danburite (B$_{2}$CaO$_{8}$Si$_{2}$); HSE06+D3; calculated direct band gap 7.78 eV